Calculated properties

Calculations on the reaction Si2H6* → SiH3SiH2* + H* on Si-terminated MnP-type RhSi(011) (axes b < a < c) precovered with 4.4 PF3 per nm² (1.58 nm² cell) with rev-vdW-DF2 (remark: this method missed its lab check on clean surfaces' barriers; an adsorbed state may be short-lived) yield an activation energy from the adsorbed reactant of 0.12 eV and a reverse barrier height, Eb,rev, from products at infinite separation on the surface of 0.47 eV.
Calculations on a Zn atom (bonded to 4 O; 3.98 Å from the defect) (the lower in coupling of 2 such) at an O vacancy (charge +2; the missing O was bonded to 3 In and 1 Zn; nearest metals In at 2.2 Å, Zn at 2.4 Å, In at 2.4 Å, In at 2.5 Å and Zn at 2.8 Å) in a-InGaZnO (In:Ga:Zn = 2:1:3) with r2SCAN meta-GGA (remark: such values missed their lab check; a learned potential made the glass) yield a QCC C_Q for Zn-67 of 21.6 MHz and a quadrupole asymmetry parameter η of 0.83.
Calculations on the C–Si complex (C(O)–Si(Zr)) in monoclinic ZrO2 (charge -1, spin 1/2, on the O site with 4 Zr at a mean 2.21 Å, about C1 symmetry, nucleus: O with 3 Zr at 2.03 to 2.13 Å, 2.71 Å from the atom with the most spin) with DD-PBE0 on HSE06 geometries (remark: this charge is never the stable one) yield an isotropic ¹⁷O HFCC of -7.00 MHz, an axial component of the ¹⁷O hyperfine tensor, (A∥ − A_iso)/2 of -2.36 MHz, a nuclear quadrupole coupling constant of ¹⁷O of -1.12 MHz and an atomic spin population (Voronoi partitioning) of 0.016 electrons.
Calculations on the Ca–vacancy complex (Ca(Al)–V(Al)) in wurtzite AlN (space group P6_3mc) (spin state with total moment 0 μB for defect charge 0 and 1 μB for defect charge -1) with r2SCAN meta-GGA (remark: a lower electronic state was found; the spin is unsure; such energies were too low in their lab check) yield a classical (Franck-Condon) emission energy for radiative electron capture at charge 0 of 2.41 eV, a vertical optical transition energy for electron ionization at q = -1 of 4.27 eV, a vertical PL energy, valence band hole captured by the defect at q = -1 of 0.63 eV and an E_opt (vertical), hole photoionization to the valence band from charge 0 of 2.49 eV.
With TASK on r2SCAN+rVV10 geometries, we obtain for a polar Pca2_1 HfO2(001) slab between the Ti faces of two TiN(111) electrodes shorted together (8 cation planes thick, rock-salt TiN strained to fit the film, abrupt single-domain model, polarization counted from cubic fluorite, with 1/2 O added and 1/2 H added for each outermost cation at its top interface) (remark: not checked against measurements) an up-minus-down polarization difference in n-type SBH, averaged over both electrodes of -0.09 eV.
With DFT (PBEsol), we obtain for the step along [0-11] (that of faces tilted towards (100)) on the (211) surface of W (space group Im-3m) (unreconstructed, one layer high, from the vicinal (311) surface with terraces 7.3 Å wide, mean over the W atoms with 12 neighbours within 3.28 Å) a z − z_bulk (z along the outward normal of the vicinal surface) of 0.04 angstrom, an average change from bulk in the lengths of bonds to neighboring atoms of -0.6 % and an εd − EF (occupied states only) of -2.69 eV.
With HSE06 hybrid DFT, we obtain for Ir on Al's site in alpha-Al2O3 (space group R-3c) (charge -3, spin 1/2, about C1 symmetry, nucleus: Ir with 3 O at 1.98 to 2.25 Å, part of the defect and with the most spin) (remark: transition-metal guests' couplings missed their lab check; this charge is never the stable one; the orbital term is left out, and may be large; the isotropic part lacks core polarization; in a test radical the isotropic part was over 25% off the all-electron value) an anisotropic ¹⁹³Ir hyperfine constant b (A∥ = a + 2b) of -14.9 MHz.
Calculations on the N–Sc complex (N(O)–Sc(Hf)) in ferroelectric orthorhombic HfO2 (lowest-energy structure taken separately for each charge) with HSE06 hybrid DFT (remark: the supercell may bias an open shell's anisotropy; not checked against measurements) yield a (+3/+2) charge transition level above the VBM at -1.5% hydrostatic volume change of 1.436 eV, a (+3/+2) charge transition level above the VBM at +1.5% hydrostatic volume change of 1.588 eV, a CTL (+3/+2) referenced to the valence band edge, -2% in-plane biaxial strain on (001) of 1.361 eV, a CTL (+3/+2) referenced to the valence band edge, +2% in-plane biaxial strain on (001) of 1.657 eV, a defect level E(+3/+2) − Ev, uniaxially stressed along [100] to -1% strain of 1.443 eV and a defect level E(+3/+2) − Ev, uniaxially stressed along [100] to +1% strain of 1.574 eV.
With r2SCAN with half a core hole, we obtain for an O atom (neighbours Ga at 1.92 Å (which has 4 O), Zn at 1.96 Å (4 O), Zn at 2.03 Å (3 O), Zn at 2.15 Å (5 O); 2.89 Å from the defect) at an O vacancy (charge 0; the missing O was bonded to 1 Ga and 2 Zn; nearest metals Ga at 1.5 Å, Zn at 1.7 Å, Zn at 2.2 Å, Zn at 3.1 Å and Zn at 3.2 Å) in a-InGaZnO (In:Ga:Zn = 1:1:4) (remark: such values missed their lab check; a learned potential made the glass) an oxygen K-edge absorption threshold shift ΔE relative to the same atom in the absence of the defect of -0.48 eV and a centre-of-gravity shift of the O K-edge absorption spectrum with respect to the same atom in the defect-free cell of 0.06 eV.
Calculations on the reaction Hf(N(CH3)2)4(NH2)* → Hf(N(CH3)2)3(NH2)* + N(CH3)2* on Hf/N-terminated HfN(100) with harmonic transition-state theory on rev-vdW-DF2 (remark: this method missed its lab check on barriers) yield a log10 k_fwd (s⁻¹) at 200 °C of 6.8, a log10 k_fwd (s⁻¹) at 300 °C of 8.0, a log10 k_fwd (s⁻¹) at 400 °C of 8.8 and a log10 of the backward rate constant in site⁻¹ s⁻¹ at 300 °C and unit coverages of 1.7.
Calculations on a C atom (bonded to 3 F, and to Ti of the surface) of intact adsorbed CF3 on clean (100)-oriented TiN surface (surface concentration Γ = 0.86 nm⁻²) with RPBE ΔSCF on r2SCAN+rVV10 geometries (remark: its lab check passed, but had no case like this) yield a C 1s binding energy (referenced to the Fermi level, calibrated to one measured line) of 289.36 eV.
Calculations on InAlP2(P-4m2):S_P 1.56%, 3.4×10²⁰ cm⁻³ (ordered alloy, periodically repeated neutral dopants, lattice constants fixed at the undoped r2SCAN values, no SOC) with LAK on r2SCAN geometries (remark: not checked against measurements; the sampled k-points may miss some valleys) yield a Fermi level position above the CBM (pristine host, same electron density, compensating jellium) of 0.171 eV.
With LAK on r2SCAN geometries, we obtain for an In atom (bonded to 5 O; 2.22 Å from the defect) at an O vacancy (charge +2; the missing O was bonded to 3 In; nearest metals In at 2.2 Å, In at 2.3 Å, In at 2.4 Å, In at 3.1 Å and In at 3.2 Å) in In2O3 with an amorphous structure (remark: such values missed their lab check, which had only other elements; a learned potential made the glass) a ¹¹⁵In C_Q of -180 MHz.
Calculations on subsurface interstitial B under the Si/Ti-terminated Ti5Si3(0001) surface (2.1 B atoms/nm², most stable site up to 2.15 Å deep) with r2SCAN+rVV10 on rescaled rev-vdW-DF2 geometries (remark: the same calculation in rev-vdW-DF2 missed its lab check on pure metals; the slab may have a lower magnetic state) yield an energy of absorption per B atom from BH3 gas with release of 3/2 H2 gas (negative if exothermic) of -2.61 eV and an energy referenced to boron adsorbed on the surface of -2.25 eV.
With LC-ωPBE-D3(BJ)/SMD//B3LYP-D4, we obtain for the aqueous oxidation of the Al-P bond of AlCl2(H2O)-PH2 (a cluster model of AlP) by Br2 (3 further explicit waters, etchant at 1 mol/L, multistep oxidation) (remark: this method missed its lab check; no saddle was found, so a constrained structure stands in for it; includes the metal's uptake of water; the metal may hold too few waters) a relative Gibbs free energy of TS1 vs. separated reactants (P–Br formation with Br–Br cleavage, 25 °C) of -3.4 kJ mol⁻¹.
With HSE06 ΔSCF, we obtain for an In atom (bonded to 6 O at 2.05 to 2.49 Å; 2.5 Å from the defect's centre; 1.5 Å into the amorphous InGa3Zn2O8 from the interface) at an O vacancy with added 2 H (charge +2; 0.1 Å into the amorphous Al2O3 from the interface) in a stack of amorphous InGa3Zn2O8 capped with amorphous Al2O3 (remark: atoms' shifts narrowly missed their lab check; one small model of the interface; includes a wider rearrangement of the stack) an In 3d CLS vs. the same atom with the defect absent of 0.83 eV.
With r2SCAN meta-GGA, we obtain for the 11 O atoms (those within 4 Å of the defect) at an O vacancy holding one H (charge +1; as H on metal; the missing O was bonded to 1 In, 1 Ga and 1 Zn; nearest metals Ga at 1.7 Å, Zn at 1.8 Å, In at 2.3 Å, Zn at 3.4 Å and In at 3.5 Å) in amorphous In-Ga-Zn oxide (In:Ga:Zn = 5:1:3) (remark: not checked against measurements; a learned potential made the glass; without the cell's charged background, about 0.2 eV higher per unit of positive charge) an initial-state contribution to the mean oxygen 1s binding-energy shift from the same atoms in the absence of the defect of 0.15 eV.
With r2SCAN meta-GGA, we obtain for an O atom (bonded to 2 Ga and 1 Zn; 3.66 Å from the defect) at interstitial H (charge +1; as a hydroxyl; nearest metals Zn at 2.3 Å, Ga at 2.4 Å, Zn at 2.5 Å, Ga at 2.7 Å and Ga at 3.2 Å) in amorphous GaZnO_x (Ga/Zn = 2/1) (remark: not checked against measurements; a learned potential made the glass; includes a lasting rearrangement of the glass; without the cell's charged background, about 0.2 eV higher per unit of positive charge; with the core hole its sign may differ) an initial-state oxygen 1s core-electron binding energy minus its mean value in the film without defects of 0.07 eV and a change in the atom's initial-state O 1s binding energy on introducing the defect of 0.10 eV.
Calculations on solid Cr(tBu-amd)2(C4H6N3) (C4H6N3 has SMILES Cc1n[n-]c(C)n1) (molecular crystal, space group C2/c, Z = 2 in the primitive cell) with rev-vdW-DF2 (remark: this method missed its lab check on differences between like compounds) yield a ZPE(gas) − ZPE(crystal) of -4.4 kJ mol⁻¹.
With optB88-vdW//rev-vdW-DF2, we obtain for the reaction MoI2* + H* → MoI* + HI* on Mo/Si-terminated tetragonal MoSi2(110) (remark: this method puts whole depositions too far uphill) a reaction energy at infinite separation of the adsorbed species of 1.87 eV.
With ωB97X-D3(BJ), we obtain for the reactant complex of the gas-phase abstraction Ru(MeCp)2 + OH → Ru(cyclo[C(CH2)CHCHCHCH])(MeCp) + H2O (S = 1/2) a r_C–H (bond cleaved in the reaction) of 1.10 angstrom, a MBO of the C–H bond that breaks in the reaction of 0.95, a d(O–H) for the bond formed by the reaction of 2.65 angstrom and an O–H Mayer BO (bond made in the reaction) of 0.02.
Calculations on interstitial fluorine just below the copper (100) surface (most favorable subsurface site in the 2.15–4.3 Å depth range for the most weakly adsorbed atom at a coverage of 5.1 F atoms per nm² (3 per supercell), the rest left on the surface) with rev-vdW-DF2 (remark: metastable, as a structure with another adatom moved lies lower) yield a largest atomic displacement in the host lattice caused by all the cell's fluorine atoms together of 1.15 angstrom and a lattice distortion energy of the host per cell, induced by all F atoms together of 2.26 eV.
Calculations on the reaction Co(tmeda)Cl2* → Co(CH3N(CH2)CH2CH2N(CH3)CH3)Cl2* + H* on Si-terminated CoSi2(111) precovered with 8.1 H per nm² (1.49 nm² cell, tmeda: tetramethylethylenediamine) with optB88-vdW//rev-vdW-DF2 (remark: the same calculation in rev-vdW-DF2 missed its lab check on clean surfaces' barriers; the layer has a lower arrangement that the search missed; the barrier may be far too high, as the path may not begin at the reactant's lowest pose) yield a saddle-point energy with respect to the gaseous reactant of -0.29 eV.
Calculations on gaseous CHI (name: iodomethylene) with G0W0@ωB97X-D3(BJ)//ωB97X-D3(BJ) (remark: not checked against measurements; a ground state's spin is unsure) yield a BE of occupied level 6 (levels counted from the highest, degeneracies grouped) of 23.6 eV.
With r2SCAN on HSE06 geometries, we obtain for the Be–N complex (Be(Si)–N(C)) in 4H-SiC (space group P6_3mc) (4H polytype, charge 0, spin 1/2, on the hexagonal site of C and the hexagonal site of Si, about Cs symmetry, nucleus: Si with 4 C at 1.86 to 1.91 Å, 1.86 Å from the atom with the most spin, mean of 2 alike) an atomic spin population (Voronoi partitioning) of 0.004 electrons.
With harmonic transition-state theory on optB88-vdW//rev-vdW-DF2, we obtain for the reaction MoF5* → MoF4* + F* on Mo(110) precovered with 10.7 CO per nm² (1.12 nm² cell) (remark: the same calculation in rev-vdW-DF2 missed its lab check on clean surfaces' barriers; may be too fast, as any rise to the separated fragments isn't counted) a log10 k_fwd (s⁻¹) at 200 °C of 10.2, a log10 k_fwd (s⁻¹) at 300 °C of 10.6 and a log10 k_fwd (s⁻¹) at 400 °C of 10.9.
With r2SCAN meta-GGA, we obtain for Al-doped CdTe (F-43m, 9.0×10²⁰ cm⁻³, 6.25% of Cd sites substituted) (ordered neutral dopants, lattice constants fixed at pristine r2SCAN+rVV10 values) (remark: not checked against measurements) a spin-orbit-induced change in the band-filling energy EF − Ec of the undoped host at equivalent rigid-band electron doping of -0.003 eV.
With r2SCAN+rVV10, we obtain for the etch step CHF3(g) → CHF (on 1 Ni) + 2 F (each on 1 Al) (CHF3 breaking its C-F bond) on (110)-oriented NiAl with a clean surface (surface unit cell of 0.92 nm²) (remark: its electronic state is in doubt) a fluorine-carbon distance in the transition-state geometry, for the bond that breaks of 2.33 angstrom and a lower bound on the imaginary frequency of the transition state of 249 cm^-1.
With PBEsol on r2SCAN geometries, we obtain for a Re substitutional on Zr (Re(Zr)) in ZrSi2 (space group Cmcm) (remark: not checked against measurements) a solution energy of Re relative to bulk Re and bulk Zr of 3.34 eV.
With r2SCAN meta-GGA, we obtain for an O atom (bonded to 3 Ga at 1.85 to 1.94 Å) (the higher in coupling of 2 such) in amorphous InGaO_x (In/Ga = 1/5) (quenched, defect-free, sample ID 5) (remark: such values missed their lab check; a learned potential made the glass) an electric quadrupole coupling constant C_Q of the O-17 nucleus of 6.49 MHz and a quadrupole asymmetry parameter η of 0.31.
Calculations on Os diffusion via vacancies in Ta2AlC (space group P6_3/mmc) (occupying the Al lattice site, associated with a missing Al atom) with PBEsol on r2SCAN geometries (remark: the same calculation in r2SCAN missed its lab check; diffusion in real samples may be far faster) yield an activation energy of diffusion with equilibrium vacancies, referenced to bulk Al of 4.09 eV.
Calculations on a Zn atom (bonded to 4 O; 3.46 Å from the defect) at an O vacancy (charge 0; the missing O was bonded to 2 In and 1 Ga; nearest metals In at 1.6 Å, Ga at 1.7 Å, In at 2.2 Å, In at 3.1 Å and Zn at 3.5 Å) in amorphous In-Ga-Zn oxide (In:Ga:Zn = 3:1:1) with r2SCAN meta-GGA (remark: not checked against measurements; a learned potential made the glass; with the core hole its sign may differ) yield an initial-state zinc 1s core-electron binding energy minus its mean value in the film without defects of -0.21 eV and a change in the atom's initial-state Zn 1s binding energy on introducing the defect of -0.15 eV.